First-principles data

We ran ωB97M-V/SMD//B3LYP-D4 on the aqueous cleavage of the Ge-O bond of Ge(OH)3-OGe(OH)3 (a cluster model of GeO2) by HO2⁻ (keeping its O-O bond) (3 further explicit waters, etchant at 1 mol/L, associative path) (remark: this method missed its lab check) and found that its G_rel of the reactant complex (RC) at 25 °C, with the infinitely separated reactants set to zero is -17.5 kJ/mol, its Gibbs free energy of the first transition state (Ge-O bond formation and H transfer) relative to the separated reactants at 25 °C is -0.8 kJ/mol, its G(adduct intermediate) − G(separated reactants) at 25 °C is -32.9 kJ/mol, its relative free energy of TS2 at 25 °C (Ge-O cleavage, separated reactants taken as zero) is 13.2 kJ/mol and its product-complex free energy at 25 °C, referenced to the free reactants is -27.6 kJ/mol.
When the breaking of the Si-O bond in a cluster model of SiO2, SiF3-OSi(OH)3, on reaction with OH⁻ in the aqueous phase (3 extra explicit H2O, [etchant] = 1 M, associative pathway) is calculated with r2SCAN-D4/SMD//B3LYP-D4 (remark: this method missed its lab check), the G_rel of the reactant complex (RC) at 25 °C, with the infinitely separated reactants set to zero is -28.8 kJ/mol, the relative Gibbs energy of intermediate 1 (adduct, 25 °C, separated reactants = 0) is -87.9 kJ/mol, the ΔG(separated reactants → transition state 2) for forming the Si–O bond at 25 °C is -48.4 kJ/mol, the ΔG of the second intermediate vs. separated reactants (adduct, 25 °C) is -57.5 kJ/mol, the ΔG(separated reactants → TS3, 25 °C) for Si–O cleavage coupled with 3 H transfers is -29.7 kJ/mol and the product-complex free energy at 25 °C, referenced to the free reactants is -80.1 kJ/mol.
We ran PBE0-D3(BJ)/SMD//B3LYP-D4 on the aqueous cleavage of the Si-O bond of SiF3-OSiH3 (a cluster model of SiO2) by NH3 (3 further explicit waters, etchant at 1 mol/L, associative path) (remark: this method missed its lab check) and found that its G_rel of the reactant complex (RC) at 25 °C, with the infinitely separated reactants set to zero is 33.9 kJ/mol, its relative Gibbs energy of intermediate 1 (adduct, 25 °C, separated reactants = 0) is 9.5 kJ/mol, its ΔG(separated reactants → transition state 2) for forming the Si–N bond at 25 °C is 42.6 kJ/mol, its ΔG of the second intermediate vs. separated reactants (adduct, 25 °C) is -7.1 kJ/mol, its Gibbs free energy change at 25 °C from the separated reactants to the third transition state (2 H transfers) is 19.1 kJ/mol and its relative Gibbs energy of intermediate 3 (adduct, 25 °C, separated reactants = 0) is 12.0 kJ/mol.
When the Si–O bond-breaking reaction Si(OH)3-OGe(OH)3 + F⁻ in water (SiGe oxide cluster model) (3 extra explicit H2O, [etchant] = 1 M, associative pathway) is calculated with ωB97M-V/SMD//B3LYP-D4 (remark: this method missed its lab check), the G_rel of the reactant complex (RC) at 25 °C, with the infinitely separated reactants set to zero is 2.9 kJ/mol, the free energy of the Si–F bond-forming transition state TS1 relative to the isolated reactants at 25 °C is 32.0 kJ/mol, the G(adduct intermediate) − G(separated reactants) at 25 °C is 9.9 kJ/mol, the relative free energy of TS2 at 25 °C (Si-O cleavage, separated reactants taken as zero) is 50.6 kJ/mol and the product-complex free energy at 25 °C, referenced to the free reactants is 22.6 kJ/mol.